First-principles data

At the HISS level, a 2D sheet of Zr3TiSe8 (R-3m) (1 layer) (remark: doubtful: this k-mesh is coarse for a metal) shows an ionization potential of 6.32 eV.